Computed values

According to r2SCAN meta-GGA, the Ba-Pd-Cu compound BaPdCu (P6̄m2, #187) has a DOS at the Fermi level of 0.36 per eV per atom.
At the r2SCAN meta-GGA level, the scandium hafnium phosphide ScHf₄P₅ (R3̄m, #166) shows a DOS at the Fermi level of 0.35 per eV per atom.
According to r2SCAN meta-GGA, the zirconium sulfide ZrS (P4/nmm, #129) has a DOS at the Fermi level of 0.67 per eV per atom.
At the r2SCAN meta-GGA level, the Ta-Ni-Ir compound TaNiIr (C2/m, #12) shows a DOS at the Fermi level of 0.54 per eV per atom.
At the r2SCAN meta-GGA level, the palladium platinum antimonide PdPt₄Sb₂ (P4/mmm, #123) shows a DOS at the Fermi level of 0.46 per eV per atom.
According to r2SCAN meta-GGA, the Nb-Ru-Zn compound Nb₄Ru₅Zn (P4/mmm, #123) has a DOS at the Fermi level of 0.82 per eV per atom.
According to r2SCAN meta-GGA, the Nd-Pt-In compound NdPt₄In (F4̄3m, #216) has a DOS at the Fermi level of 0.54 per eV per atom.
According to r2SCAN meta-GGA, Y5Ir4Si14 (P21/c) has a DOS at the Fermi level of 0.34 per eV per atom.
According to r2SCAN+rVV10, the strontium indium tin nitride Sr₄InSnN₂ (Amm2, #38) has a DOS at the Fermi level of 0.27 per eV per atom.
At the r2SCAN+rVV10 level, the barium tin arsenide BaSnAs₂ (I4/mcm, #140) shows a DOS at the Fermi level of 0.022 per eV per atom.
At the r2SCAN meta-GGA level, the Ba-Pd-In-Sn compound Ba₂Pd₃In₄Sn (P4̄m2, #115) shows a DOS at the Fermi level of 0.59 per eV per atom.
At the r2SCAN meta-GGA level, the scandium gold carbide Sc₃AuC (I4/mcm, #140) shows a DOS at the Fermi level of 0.87 per eV per atom.